Relaxed structures from a DFT study of these cases:
- N on Si's site with added H near the interface of Si2N2O on Si(001)
- N on Si's site near the interface of Si2N2O on Si(001)

They can include metastable forms and reference structures, such as a clean host or a free molecule. Learned potentials proposed many of the starting structures, and made any amorphous part.

A periodic cell (H9N51O25Si160, charge -2), relaxed in r2SCAN:
245
Lattice="11.5491 0 0 0 11.5491 0 -0.0578 0.2343 28.0609" pbc="T T T"
O 7.357 7.476 0.101
N 11.337 0.231 0.162
N 3.512 3.328 0.353
Si 9.505 3.907 0.726
Si 6.545 11.484 0.672
Si 1.396 0.329 0.886
Si 5.11 3.694 0.925
Si 5.893 7.627 0.868
Si 1.379 7.764 0.915
Si 9.711 0.093 0.984
Si 10.494 7.798 0.997
Si 2.087 4.016 1.14
Si 1.92 9.806 2.033
Si 5.83 1.804 2.107
Si 9.642 5.859 2.086
Si 5.978 9.639 2.101
Si 5.599 5.702 2.188
Si 9.543 2.054 2.253
Si 9.775 9.668 2.251
Si 1.69 2.075 2.409
Si 1.945 5.971 2.364
Si 7.662 5.796 3.448
Si 3.916 9.746 3.383
Si 3.825 1.905 3.49
Si 7.643 1.973 3.594
Si 11.5 5.758 3.598
Si 7.807 9.601 3.575
Si 0.119 9.741 3.61
Si 11.383 2.027 3.743
Si 3.844 5.914 3.698
Si 3.855 3.866 4.879
Si 7.693 3.919 4.902
Si 7.714 7.68 4.916
Si 0.025 7.754 4.905
Si 3.893 7.881 4.922
Si 3.852 11.581 4.893
Si 7.722 11.565 4.919
Si -0.01 0.061 5.016
Si 11.504 3.93 5.051
Si 1.95 0.054 6.308
Si 1.952 3.872 6.284
Si 5.767 3.916 6.259
Si 9.569 3.91 6.338
Si 9.656 7.717 6.282
Si 1.953 7.762 6.283
Si 5.799 7.78 6.303
Si 5.782 11.592 6.267
Si 9.609 11.574 6.341
Si 5.787 1.99 7.625
Si 1.977 5.801 7.631
Si 5.769 5.822 7.643
Si 1.955 1.976 7.672
Si 9.616 1.974 7.677
Si 9.653 5.813 7.686
Si 9.606 9.636 7.668
Si 1.929 9.675 7.667
Si 5.791 9.697 7.668
Si 0.014 1.971 9.021
Si 3.877 2 9.022
Si 7.693 1.99 9.021
Si 0.062 5.723 9.023
Si 3.861 5.773 9.035
Si 7.713 5.828 8.994
Si -0.002 9.646 9.017
Si 3.863 9.692 9.032
Si 7.698 9.701 9.044
Si 0.021 7.671 10.319
Si 3.849 7.721 10.335
Si 7.671 7.742 10.346
Si 3.876 0.094 10.388
Si 7.674 0.09 10.405
Si 7.729 3.919 10.377
Si -0.001 11.594 10.361
Si 0.113 3.823 10.492
Si 3.882 3.874 10.464
Si 9.631 7.712 11.643
Si 1.926 0.1 11.71
Si 9.629 0.102 11.725
Si 1.927 7.672 11.687
Si 5.751 7.708 11.706
Si 5.772 0.185 11.793
Si 5.845 3.825 11.773
Si 9.661 3.876 11.758
Si 2.031 3.704 11.974
Si 1.903 9.661 12.914
Si 5.708 9.685 12.948
Si 9.628 9.651 12.948
Si 1.951 5.785 13.115
Si 5.773 5.775 13.092
Si 9.595 5.843 13.068
Si 9.663 1.981 13.186
Si 5.622 2.046 13.268
Si 1.98 1.691 13.505
Si 7.66 9.564 14.203
Si 3.776 9.598 14.283
Si 0.008 9.822 14.269
Si 7.687 1.955 14.429
Si -0.03 5.968 14.392
Si 3.874 5.784 14.504
Si 7.682 5.788 14.475
N 2.991 1.168 14.717
Si 11.507 2.019 14.699
Si 7.611 11.419 15.564
H 3.406 2.86 15.692
Si 3.758 7.773 15.704
Si 7.574 7.777 15.728
Si -0.033 7.995 15.655
Si 3.52 11.443 15.659
Si 7.823 3.874 15.873
Si 0.029 4.174 15.864
Si 11.375 11.49 15.941
Si 3.801 4.196 16.239
Si 5.696 10.833 16.761
Si 9.539 8.233 16.899
Si 5.604 8.247 17.04
Si 1.828 7.888 17.082
Si 9.31 11.132 17.135
Si 5.908 3.727 17.226
Si 1.771 11.098 17.233
Si 9.738 4.426 17.305
Si 1.801 4.72 17.374
O 9.281 1.023 17.991
N 1.87 9.451 17.995
N 1.636 6.363 18.066
N 9.078 9.602 18.05
N 6.073 2.243 18.27
H 10.064 3.376 18.298
O 5.306 7.316 18.429
O 1.486 3.554 18.525
Si 9.75 6.594 18.456
N 1.926 0.681 18.579
N 6.333 4.74 18.641
Si 6.129 0.525 18.665
N 8.244 7.164 19.099
Si 1.721 2.224 19.4
Si 5.498 6.02 19.407
Si 8.835 1.474 19.465
Si 6.637 3.301 19.507
Si 8.278 8.862 19.461
N 4.846 11.231 19.584
Si 3.305 0.361 19.677
Si 1.079 6.595 19.702
N 10.984 7.069 19.67
Si 1.634 9.477 19.689
N 7.479 0.494 19.849
H 7.917 6.685 19.932
O 6.797 9.398 19.931
N 3.362 2.068 19.96
N 8.233 3.031 19.972
N 4.1 5.169 19.989
O 0.06 9.689 20.055
O 10.103 1.186 20.443
N 2.082 7.939 20.364
Si 4.107 3.437 20.641
N 2.51 10.657 20.601
Si 10.817 8.43 20.724
Si 5.492 10.037 20.722
O 5.699 3.156 20.849
N 1.318 5.344 20.798
O 6.251 6.506 20.836
N 0.799 2.502 20.937
N 9.199 8.811 20.944
Si 2.986 5.496 21.232
N 4.71 8.62 21.437
Si 7.48 0.355 21.563
Si 10.835 2.083 21.581
Si 8.424 3.281 21.676
O 10.036 3.511 21.795
Si 1.33 3.92 21.774
Si 3.061 8.149 21.81
N 3.047 3.899 21.863
N 6.015 11.153 21.972
H 7.687 4.453 22.127
Si 5.891 7.481 22.103
O -0.045 8.219 22.191
Si 2.412 10.796 22.272
N 8.693 10.997 22.335
N 8.021 1.787 22.484
N 3.049 6.598 22.518
Si 8.662 9.314 22.479
O 3.602 11.734 22.747
N 7.15 8.497 22.761
O 1.064 11.435 22.845
N 2.574 9.278 22.991
Si 5.131 0.332 23.209
N 10.739 1.435 23.209
Si 9.119 0.734 23.399
N 5.167 2.042 23.38
H 6.039 2.552 23.368
N 0.801 4.274 23.438
N 5.375 6.404 23.467
H 6.763 8.841 23.64
Si 11.086 8.091 23.748
Si 0.8 1.102 23.881
O 7.943 6.077 23.862
N 10.528 6.511 23.942
N 9.717 9.14 23.916
N 2.195 2.135 23.955
Si 3.769 5.985 23.984
Si 3.871 2.615 24.29
N 3.495 4.324 24.436
Si 11.315 5.114 24.426
Si 6.522 5.985 24.608
Si 2.185 9.377 24.645
Si 1.889 3.686 24.662
Si 9.204 5.952 24.821
N 5.414 11.363 24.808
N 0.869 8.231 24.851
N 8.514 11.582 24.905
N 9.868 4.363 25.017
H 1.768 10.708 24.966
H 5.219 10.418 25.113
O 6.554 4.485 25.229
Si 9.199 10.051 25.279
O 0.56 0.736 25.447
N 3.203 6.794 25.406
O 3.453 9.307 25.736
O 6.434 7.129 25.773
N 0.662 5.547 25.88
Si 1.507 6.996 25.875
N 4.127 2.079 25.959
Si 5.42 0.98 26.063
N 6.862 1.965 26.144
O 8.077 9.206 26.12
O 8.913 6.695 26.239
N 9.791 1.749 26.326
N 1.637 3.253 26.332
O 10.412 10.503 26.276
Si 8.256 0.99 26.37
Si 9.761 3.444 26.446
Si 10.977 0.489 26.541
Si 6.878 3.633 26.599
Si 7.699 7.716 26.605
Si 3.55 7.952 26.648
Si 2.945 2.438 27.137
Si 0.801 4.428 27.26
N 8.371 3.891 27.368
N 1.991 7.68 27.391
O 5.453 11.66 27.452
O 5.782 4.242 27.577
H 10.04 8.171 27.642
N 10.792 3.986 27.693
O 4.718 8.027 27.729
O 2.409 1.014 27.771
N 8.146 0.289 28.001

A periodic cell (H9N51O25Si160, charge -2), relaxed in r2SCAN:
245
Lattice="11.5491 0 0 0 11.5491 0 -0.0578 0.2343 28.0609" pbc="T T T"
O 7.357 7.495 0.106
N 11.325 0.229 0.162
N 3.5 3.327 0.366
Si 9.492 3.903 0.725
Si 6.537 11.48 0.661
Si 1.378 0.331 0.889
Si 5.101 3.693 0.924
Si 5.89 7.635 0.864
Si 1.369 7.769 0.915
Si 9.699 0.09 0.975
Si 10.482 7.796 0.995
Si 2.074 4.014 1.148
Si 1.893 9.803 2.05
Si 5.815 1.797 2.102
Si 9.626 5.856 2.082
Si 5.964 9.64 2.103
Si 9.526 2.047 2.25
Si 5.588 5.704 2.181
Si 9.757 9.664 2.247
Si 1.671 2.073 2.416
Si 1.925 5.972 2.368
Si 7.648 5.791 3.446
Si 3.897 9.738 3.384
Si 3.808 1.893 3.486
Si 7.626 1.962 3.591
Si 11.476 5.75 3.599
Si 7.792 9.595 3.574
Si 0.085 9.726 3.626
Si 11.358 2.016 3.746
Si 3.83 5.906 3.691
Si 3.836 3.856 4.87
Si 7.674 3.91 4.897
Si 7.694 7.673 4.918
Si 11.528 7.732 4.923
Si 3.868 7.869 4.919
Si 3.83 11.571 4.891
Si 7.704 11.555 4.917
Si 11.509 0.051 5.022
Si 11.476 3.921 5.052
Si 1.93 3.861 6.274
Si 5.747 3.903 6.25
Si 9.543 3.899 6.345
Si 1.92 7.746 6.272
Si 9.609 7.692 6.325
Si 5.777 7.765 6.295
Si 1.926 11.588 6.302
Si 5.761 11.575 6.259
Si 9.58 11.561 6.352
Si 5.766 1.974 7.611
Si 1.937 5.789 7.62
Si 5.741 5.806 7.638
Si 1.925 1.964 7.659
Si 9.586 1.965 7.684
Si 9.589 5.774 7.736
Si 9.585 9.629 7.692
Si 1.895 9.656 7.653
Si 5.771 9.679 7.657
Si -0.01 1.964 9.017
Si 3.854 1.979 8.996
Si 7.655 1.963 9.024
Si 0.031 5.727 9.027
Si 3.828 5.78 9.008
Si -0.014 9.643 9.034
Si 3.833 9.652 8.999
Si 7.63 5.767 9.063
Si 7.664 9.659 9.053
Si 0.008 7.67 10.334
Si 3.828 7.706 10.336
Si 3.846 11.602 10.332
Si 3.826 3.872 10.408
Si 7.641 7.711 10.377
Si -0.009 11.603 10.376
Si 7.679 11.607 10.392
Si 0.045 3.822 10.478
Si 7.621 3.828 10.465
Si 1.942 0.104 11.707
Si 5.716 7.649 11.727
Si 1.92 7.678 11.7
Si 9.616 7.693 11.653
Si 5.739 11.583 11.725
Si 9.615 11.628 11.73
Si 9.602 3.869 11.762
Si 1.994 3.794 11.905
Si 5.668 3.777 11.866
Si 1.904 9.678 12.921
Si 5.674 9.615 12.984
Si 9.632 9.629 12.959
Si 5.723 5.748 13.148
Si 9.582 5.827 13.082
Si 9.646 1.974 13.157
Si 1.965 5.812 13.15
Si 2.249 1.829 13.335
Si 5.463 1.815 13.268
N 3.885 1.42 14.077
Si 7.659 9.533 14.202
Si 3.741 9.691 14.334
Si 0.02 9.784 14.28
Si 11.512 5.955 14.401
Si 7.633 1.933 14.511
Si 7.669 5.772 14.484
Si 0.051 2.027 14.641
Si 3.871 5.777 14.585
Si 3.845 0.187 15.47
Si 7.692 11.378 15.577
Si 3.746 7.806 15.701
Si 0.02 7.966 15.678
Si 7.581 7.763 15.752
Si 7.775 3.884 15.914
Si 0.069 4.157 15.865
Si 11.438 11.508 15.878
Si 3.78 4.038 16.148
H 1.81 2.072 16.396
Si 1.903 0.64 16.848
Si 5.776 10.842 16.764
Si 9.573 8.228 16.886
Si 5.595 8.237 17.037
Si 1.882 7.875 17.137
Si 5.825 3.771 17.23
Si 9.399 11.132 17.154
Si 9.753 4.413 17.283
Si 1.878 4.696 17.367
O 9.315 1.022 17.993
N 2.009 9.314 17.984
N 9.115 9.605 18.036
N 1.671 6.313 18.064
N 6.061 2.274 18.283
H 10.068 3.365 18.279
O 5.315 7.342 18.439
Si 9.779 6.594 18.453
N 1.981 0.811 18.573
O 1.537 3.609 18.585
N 6.332 4.766 18.647
Si 6.135 0.568 18.673
N 8.268 7.175 19.082
Si 5.498 6.04 19.417
Si 8.857 1.494 19.463
Si 1.788 2.301 19.475
Si 6.651 3.332 19.504
Si 8.306 8.87 19.454
Si 1.689 9.45 19.591
N 4.862 11.242 19.555
Si 3.312 0.369 19.659
Si 1.112 6.586 19.694
N 11.007 7.055 19.66
N 7.496 0.515 19.838
H 7.923 6.695 19.908
O 6.82 9.415 19.913
N 8.252 3.051 19.961
N 4.119 5.186 20.028
O 0.109 9.675 20.014
N 3.409 2.069 20.06
O 10.125 1.212 20.443
N 2.088 7.92 20.397
N 2.511 10.668 20.561
Si 4.145 3.458 20.701
Si 10.863 8.439 20.698
Si 5.5 10.044 20.7
N 1.325 5.356 20.828
O 6.274 6.531 20.835
O 5.746 3.195 20.875
N 9.236 8.828 20.926
N 0.824 2.527 20.979
Si 2.991 5.527 21.253
N 4.719 8.634 21.439
Si 7.487 0.368 21.553
Si 10.851 2.105 21.588
Si 8.435 3.297 21.669
O 10.046 3.528 21.802
Si 1.348 3.949 21.808
Si 3.059 8.158 21.812
N 3.065 3.933 21.904
N 6.018 11.168 21.954
H 7.705 4.471 22.126
Si 5.902 7.499 22.102
O -0.04 8.223 22.186
Si 2.408 10.81 22.229
N 8.699 11.009 22.324
N 8.029 1.8 22.475
Si 8.685 9.323 22.458
N 3.052 6.618 22.551
O 3.597 0.194 22.728
N 7.168 8.515 22.747
O 1.068 11.451 22.83
N 2.575 9.303 22.978
Si 5.124 0.338 23.19
N 10.743 1.448 23.214
Si 9.124 0.744 23.388
N 5.171 2.049 23.384
H 6.043 2.557 23.353
N 0.811 4.291 23.472
N 5.382 6.416 23.473
H 6.767 8.906 23.601
Si 11.098 8.101 23.738
Si 0.806 1.107 23.876
O 7.949 6.091 23.871
N 9.73 9.152 23.906
N 2.201 2.14 23.967
Si 3.776 5.995 23.998
N 10.536 6.523 23.957
Si 3.878 2.623 24.294
N 3.506 4.33 24.466
Si 11.322 5.13 24.452
Si 6.526 5.992 24.61
Si 2.19 9.396 24.627
Si 1.9 3.688 24.675
Si 9.209 5.965 24.829
N 0.881 8.242 24.845
N 5.406 11.364 24.793
N 8.516 11.587 24.896
N 9.871 4.375 25.03
H 1.771 10.722 24.966
H 5.191 10.422 25.094
O 6.559 4.489 25.23
Si 9.2 10.054 25.266
O 0.557 0.744 25.446
N 3.207 6.794 25.43
O 3.458 9.316 25.724
O 6.431 7.124 25.789
N 0.649 5.574 25.917
Si 1.508 7.014 25.883
N 4.122 2.077 25.968
Si 5.413 0.974 26.053
N 6.856 1.962 26.144
O 8.079 9.209 26.112
N 9.784 1.752 26.331
N 1.631 3.263 26.344
O 8.913 6.7 26.252
O 10.406 10.507 26.275
Si 8.251 0.989 26.359
Si 9.757 3.447 26.449
Si 10.972 0.492 26.534
Si 6.872 3.63 26.595
Si 7.699 7.724 26.605
Si 3.55 7.971 26.647
Si 2.938 2.439 27.141
Si 0.792 4.437 27.269
N 8.363 3.889 27.371
N 1.99 7.71 27.398
O 5.449 11.648 27.442
O 5.773 4.232 27.577
H 10.029 8.176 27.643
N 10.785 3.98 27.706
O 4.715 8.049 27.734
O 2.399 1.016 27.783
N 8.138 0.284 27.996

A periodic cell (H9N51O25Si160, charge -1, net moment 1 μB), relaxed in r2SCAN:
245
Lattice="11.5491 0 0 0 11.5491 0 -0.0578 0.2343 28.0609" pbc="T T T"
O 7.357 7.471 0.11
N 11.325 0.231 0.17
N 3.5 3.332 0.361
Si 9.491 3.907 0.718
Si 6.535 11.483 0.673
Si 1.381 0.333 0.892
Si 5.101 3.697 0.922
Si 5.891 7.627 0.868
Si 1.365 7.767 0.912
Si 9.698 0.097 0.983
Si 10.48 7.804 0.986
Si 2.074 4.021 1.141
Si 1.9 9.808 2.034
Si 5.816 1.808 2.103
Si 9.624 5.865 2.068
Si 5.962 9.642 2.094
Si 9.526 2.06 2.247
Si 5.586 5.705 2.184
Si 9.757 9.672 2.24
Si 1.672 2.083 2.412
Si 1.924 5.978 2.363
Si 7.649 5.807 3.435
Si 3.899 9.754 3.372
Si 3.809 1.914 3.482
Si 7.627 1.985 3.588
Si 11.472 5.767 3.586
Si 7.79 9.615 3.558
Si 0.091 9.746 3.604
Si 11.359 2.037 3.738
Si 3.828 5.924 3.687
Si 3.832 0.04 4.879
Si 3.836 3.878 4.865
Si 7.678 3.935 4.889
Si 7.692 7.698 4.893
Si 11.532 7.759 4.894
Si 3.87 7.893 4.906
Si 7.704 11.575 4.903
Si 11.511 0.069 5.005
Si 11.476 3.943 5.04
Si 5.765 0.053 6.246
Si 5.75 3.935 6.239
Si 1.916 7.777 6.246
Si 1.926 0.063 6.284
Si 1.928 3.891 6.261
Si 9.546 3.935 6.332
Si 9.61 7.743 6.279
Si 5.784 7.795 6.274
Si 9.581 11.587 6.331
Si 1.925 1.99 7.637
Si 5.771 2.004 7.593
Si 1.934 5.829 7.593
Si 5.75 5.845 7.619
Si 1.891 9.682 7.632
Si 5.78 9.707 7.641
Si 9.588 1.992 7.658
Si 9.594 5.844 7.68
Si 9.584 9.66 7.674
Si -0.013 1.998 8.987
Si 3.855 2.017 8.968
Si 7.664 2.003 9.003
Si 0.013 5.802 8.978
Si 3.828 5.832 8.973
Si 7.661 5.837 9.019
Si -0.017 9.679 9.015
Si 3.835 9.674 8.967
Si 7.669 9.7 9.045
Si 0.015 7.717 10.332
Si 3.829 7.745 10.325
Si 3.847 11.625 10.283
Si -0.016 0.088 10.351
Si 7.687 0.104 10.382
Si 0 3.897 10.389
Si 3.826 3.928 10.357
Si 7.681 3.904 10.398
Si 7.643 7.753 10.372
Si 9.62 7.721 11.645
Si 1.946 0.125 11.655
Si 9.623 0.11 11.732
Si 5.734 3.898 11.734
Si 1.933 7.749 11.708
Si 5.711 7.701 11.725
Si 5.729 11.613 11.686
Si 1.921 3.918 11.768
Si 9.622 3.879 11.764
Si 1.928 9.746 12.952
Si 5.687 9.665 12.987
Si 9.629 9.655 12.952
Si 2.176 1.976 13.109
Si 5.501 1.963 13.06
Si 5.717 5.786 13.137
Si 9.586 5.846 13.064
Si 1.959 5.857 13.128
Si 9.666 1.979 13.203
N 3.85 1.949 13.726
Si 7.665 9.538 14.207
Si 0.015 9.829 14.273
Si 11.514 5.975 14.387
Si 3.777 9.727 14.366
Si 7.59 1.93 14.488
Si 7.673 5.756 14.457
Si 3.849 5.761 14.593
Si 0.153 2.044 14.658
H 3.835 2.415 14.659
Si 7.634 11.369 15.593
Si 7.604 7.729 15.725
Si 3.778 7.81 15.718
Si -0.003 7.995 15.657
Si 7.764 3.872 15.896
Si 0.068 4.184 15.861
Si 11.474 11.509 15.927
Si 3.826 11.374 16.004
Si 3.759 4.029 16.208
Si 9.568 8.225 16.896
Si 5.864 10.646 16.936
Si 1.854 7.879 17.104
Si 5.659 8.149 17.068
Si 9.373 11.134 17.146
Si 5.839 3.716 17.248
Si 9.738 4.403 17.273
Si 1.831 11.098 17.277
Si 1.846 4.691 17.373
O 9.297 1.008 18.008
N 1.869 9.444 18.012
N 9.106 9.6 18.041
N 1.661 6.349 18.07
N 6.084 2.207 18.278
H 10.054 3.355 18.268
O 1.475 3.545 18.535
Si 9.769 6.582 18.451
O 5.324 7.263 18.451
N 1.915 0.667 18.621
Si 6.152 0.51 18.726
N 6.341 4.705 18.664
N 8.258 7.165 19.078
Si 1.725 2.223 19.418
Si 5.511 5.976 19.439
Si 8.855 1.457 19.489
Si 6.651 3.266 19.515
Si 8.294 8.858 19.466
N 4.852 11.227 19.617
Si 3.307 0.355 19.714
Si 1.097 6.575 19.708
N 10.996 7.046 19.67
Si 1.636 9.464 19.71
N 7.502 0.479 19.881
H 7.911 6.682 19.901
O 6.811 9.389 19.939
N 3.368 2.062 19.972
N 8.252 3.012 19.981
N 4.114 5.144 20.02
O 0.06 9.669 20.063
N 2.089 7.926 20.375
O 10.125 1.167 20.458
N 2.514 10.639 20.619
Si 4.121 3.418 20.67
Si 10.826 8.405 20.733
Si 5.506 10.019 20.746
N 1.333 5.327 20.807
O 6.276 6.486 20.85
O 5.713 3.118 20.86
N 9.207 8.792 20.949
N 0.808 2.491 20.954
Si 2.996 5.478 21.255
N 4.722 8.6 21.446
Si 7.494 0.341 21.593
Si 10.847 2.07 21.599
Si 8.435 3.268 21.689
O 10.046 3.498 21.806
Si 1.338 3.907 21.79
Si 3.07 8.136 21.823
N 3.054 3.881 21.887
N 6.028 11.137 21.995
H 7.693 4.44 22.133
Si 5.904 7.463 22.116
O -0.038 8.199 22.199
Si 2.418 10.784 22.289
N 8.712 10.983 22.348
N 8.034 1.775 22.501
N 3.049 6.587 22.534
Si 8.673 9.299 22.488
O 3.608 11.733 22.739
N 7.157 8.489 22.766
O 1.07 11.421 22.86
N 2.589 9.267 23.005
Si 5.133 0.323 23.222
N 10.748 1.425 23.226
Si 9.133 0.72 23.415
N 5.173 2.034 23.397
H 6.047 2.541 23.402
N 0.805 4.263 23.449
N 5.376 6.394 23.477
H 6.761 8.851 23.635
Si 11.091 8.078 23.757
Si 0.808 1.089 23.897
O 7.943 6.067 23.87
N 10.529 6.5 23.948
N 9.724 9.126 23.926
N 2.199 2.123 23.969
Si 3.771 5.977 23.999
Si 3.874 2.609 24.302
Si 11.314 5.103 24.432
N 3.496 4.316 24.452
Si 6.523 5.971 24.616
Si 1.89 3.676 24.672
Si 2.188 9.367 24.656
Si 9.205 5.942 24.827
N 5.402 11.35 24.821
N 0.871 8.223 24.858
N 8.513 11.566 24.912
N 9.867 4.351 25.019
H 1.773 10.7 24.974
H 5.194 10.408 25.127
O 6.549 4.467 25.226
Si 9.2 10.036 25.288
N 3.203 6.785 25.419
O 0.563 0.724 25.462
O 3.454 9.3 25.748
O 6.432 7.108 25.788
N 0.656 5.542 25.889
Si 1.505 6.988 25.883
N 4.123 2.076 25.974
Si 5.41 0.97 26.071
N 6.855 1.952 26.148
O 8.076 9.191 26.125
O 8.914 6.681 26.248
N 9.784 1.738 26.329
N 1.629 3.246 26.34
O 10.411 10.492 26.287
Si 8.249 0.979 26.371
Si 9.755 3.432 26.446
Si 10.972 0.48 26.546
Si 6.869 3.62 26.598
Si 7.7 7.702 26.612
Si 3.548 7.945 26.656
Si 2.938 2.435 27.146
Si 0.791 4.423 27.262
N 8.363 3.881 27.366
N 1.987 7.675 27.399
O 5.44 11.653 27.462
O 5.776 4.237 27.577
H 10.029 8.178 27.632
N 10.783 3.976 27.698
O 4.715 8.023 27.736
O 2.404 1.013 27.788
N 8.136 0.284 28.006

A periodic cell (H9N51O25Si160, charge -1, net moment 1 μB), relaxed in r2SCAN:
245
Lattice="11.5491 0 0 0 11.5491 0 -0.0578 0.2343 28.0609" pbc="T T T"
O 7.356 7.467 0.108
N 11.325 0.232 0.17
N 3.501 3.33 0.36
Si 9.492 3.907 0.72
Si 6.535 11.482 0.675
Si 1.382 0.331 0.892
Si 5.101 3.696 0.922
Si 5.891 7.624 0.869
Si 1.366 7.765 0.913
Si 9.699 0.095 0.985
Si 10.481 7.801 0.987
Si 2.075 4.019 1.143
Si 1.901 9.806 2.035
Si 5.817 1.806 2.103
Si 9.625 5.863 2.072
Si 5.963 9.639 2.095
Si 9.527 2.058 2.248
Si 5.586 5.702 2.185
Si 9.758 9.669 2.242
Si 1.674 2.08 2.412
Si 1.927 5.975 2.364
Si 7.649 5.801 3.436
Si 3.901 9.749 3.374
Si 3.811 1.908 3.484
Si 7.628 1.98 3.588
Si 11.476 5.76 3.586
Si 7.79 9.61 3.56
Si 0.093 9.74 3.606
Si 11.361 2.031 3.739
Si 3.83 5.918 3.689
Si 3.838 3.871 4.868
Si 7.678 3.928 4.891
Si 7.692 7.691 4.894
Si 11.536 7.751 4.895
Si 3.872 7.886 4.909
Si 3.834 11.583 4.882
Si 7.705 11.57 4.904
Si 11.514 0.063 5.006
Si 11.48 3.937 5.042
Si 5.752 3.926 6.244
Si 5.766 11.596 6.25
Si 1.928 0.057 6.288
Si 1.931 3.881 6.265
Si 9.548 3.924 6.332
Si 9.613 7.728 6.277
Si 1.92 7.77 6.25
Si 5.785 7.788 6.279
Si 9.583 11.579 6.33
Si 1.93 1.982 7.644
Si 5.771 1.996 7.601
Si 1.938 5.82 7.597
Si 5.752 5.835 7.623
Si 1.897 9.675 7.637
Si 5.78 9.7 7.646
Si 9.591 1.982 7.658
Si 9.597 5.829 7.682
Si 9.586 9.646 7.663
Si -0.011 1.983 8.99
Si 3.857 2.006 8.982
Si 7.669 1.99 9.005
Si 0.017 5.782 8.981
Si 3.831 5.819 8.978
Si 7.664 5.817 9.023
Si 3.838 9.678 8.979
Si 7.678 9.689 9.038
Si 11.529 9.667 9.007
Si 0.012 7.705 10.322
Si 3.832 7.737 10.322
Si -0.014 11.618 10.347
Si 3.852 11.622 10.311
Si 7.696 0.087 10.378
Si 0.011 3.878 10.399
Si 3.83 3.92 10.368
Si 7.678 3.885 10.408
Si 7.649 7.741 10.364
Si 9.622 7.714 11.643
Si 1.932 0.135 11.665
Si 9.63 0.105 11.729
Si 1.929 7.746 11.695
Si 5.72 7.692 11.716
Si 5.754 11.617 11.694
Si 1.93 3.881 11.787
Si 5.733 3.858 11.751
Si 9.628 3.866 11.764
Si 1.92 9.741 12.937
Si 9.632 9.651 12.948
Si 5.7 9.657 12.97
Si 5.438 1.938 13.108
Si 1.927 5.848 13.1
Si 5.737 5.771 13.113
Si 9.585 5.836 13.06
Si 2.263 1.952 13.162
Si 9.678 1.972 13.208
N 3.86 1.838 13.696
Si 7.669 9.536 14.203
Si 3.781 9.706 14.337
Si 0.016 9.832 14.27
Si 11.507 5.977 14.394
Si 7.596 1.925 14.469
Si 3.837 5.789 14.518
Si 7.676 5.753 14.46
Si 0.168 2.036 14.647
Si 7.646 11.372 15.586
Si 7.606 7.73 15.722
Si 3.773 7.807 15.716
Si -0.013 8.002 15.656
H 3.329 2.839 15.8
Si 7.806 3.856 15.883
Si 0.053 4.176 15.858
Si 3.822 11.391 15.94
Si 11.466 11.514 15.926
Si 3.772 4.179 16.271
Si 9.563 8.224 16.902
Si 5.856 10.663 16.908
Si 1.845 7.897 17.099
Si 5.659 8.159 17.058
Si 9.373 11.132 17.146
Si 5.905 3.693 17.251
Si 9.747 4.408 17.295
Si 1.835 11.112 17.256
Si 1.789 4.731 17.402
O 9.294 1.008 18.008
N 1.88 9.459 18.006
N 9.102 9.599 18.045
N 1.644 6.372 18.081
N 6.088 2.203 18.279
H 10.067 3.356 18.285
O 5.319 7.256 18.435
O 1.478 3.547 18.531
Si 9.766 6.587 18.463
N 1.926 0.678 18.607
Si 6.157 0.498 18.721
N 6.336 4.702 18.657
N 8.254 7.166 19.087
Si 1.725 2.224 19.419
Si 5.512 5.981 19.436
Si 8.856 1.457 19.489
Si 6.649 3.265 19.523
Si 8.291 8.862 19.467
N 4.853 11.228 19.613
Si 3.311 0.36 19.708
Si 1.087 6.595 19.723
N 10.989 7.059 19.683
Si 1.637 9.478 19.703
N 7.501 0.479 19.881
H 7.915 6.688 19.917
O 6.805 9.389 19.935
N 3.37 2.067 19.97
N 8.248 3.013 19.983
N 4.111 5.148 20.012
O 0.059 9.681 20.054
N 2.086 7.939 20.376
O 10.126 1.169 20.458
N 2.512 10.651 20.616
Si 4.118 3.424 20.67
Si 10.822 8.424 20.735
Si 5.505 10.022 20.746
N 1.331 5.334 20.804
O 6.271 6.488 20.847
O 5.71 3.127 20.862
N 9.203 8.805 20.95
N 0.808 2.496 20.951
Si 2.995 5.485 21.25
N 4.719 8.603 21.443
Si 7.492 0.345 21.595
Si 10.847 2.073 21.599
Si 8.435 3.27 21.692
O 10.047 3.501 21.803
Si 1.336 3.914 21.79
Si 3.068 8.144 21.824
N 3.052 3.889 21.883
N 6.025 11.141 21.993
H 7.696 4.445 22.133
Si 5.901 7.466 22.115
O -0.04 8.219 22.2
Si 2.417 10.791 22.288
N 8.709 10.988 22.351
N 8.033 1.779 22.503
N 3.05 6.592 22.529
Si 8.669 9.305 22.491
O 3.608 0.191 22.737
N 7.154 8.491 22.765
O 1.068 11.427 22.859
N 2.589 9.274 23.004
Si 5.132 0.329 23.222
N 10.748 1.43 23.226
Si 9.131 0.725 23.419
N 5.17 2.04 23.392
H 6.047 2.543 23.41
N 0.804 4.268 23.447
N 5.376 6.394 23.473
H 6.764 8.841 23.642
Si 11.088 8.085 23.758
Si 0.807 1.094 23.899
O 7.942 6.068 23.865
N 10.529 6.504 23.943
N 9.719 9.129 23.928
N 2.198 2.129 23.966
Si 3.77 5.98 23.997
Si 3.873 2.611 24.304
N 3.495 4.32 24.449
Si 11.314 5.108 24.431
Si 6.523 5.972 24.614
Si 1.889 3.681 24.673
Si 2.187 9.372 24.656
Si 9.205 5.947 24.823
N 5.401 11.355 24.819
N 0.871 8.227 24.857
N 8.511 11.571 24.914
N 9.867 4.356 25.017
H 1.772 10.705 24.973
H 5.202 10.411 25.123
O 6.549 4.469 25.225
Si 9.196 10.04 25.291
N 3.203 6.791 25.414
O 0.563 0.728 25.463
O 3.452 9.305 25.749
O 6.433 7.112 25.782
N 0.66 5.544 25.885
Si 1.506 6.991 25.882
N 4.122 2.077 25.972
Si 5.41 0.972 26.073
N 6.854 1.955 26.149
O 8.072 9.196 26.126
O 8.914 6.687 26.242
N 9.785 1.742 26.327
N 1.629 3.248 26.339
O 10.409 10.495 26.286
Si 8.249 0.983 26.375
Si 9.755 3.437 26.445
Si 10.971 0.483 26.548
Si 6.87 3.623 26.599
Si 7.698 7.705 26.611
Si 3.548 7.948 26.656
Si 2.937 2.435 27.146
Si 0.792 4.425 27.263
N 8.363 3.886 27.365
N 1.988 7.676 27.398
O 5.44 11.652 27.46
O 5.774 4.239 27.575
H 10.029 8.176 27.633
N 10.783 3.981 27.695
O 4.717 8.022 27.733
O 2.402 1.012 27.784
N 8.136 0.286 28.006
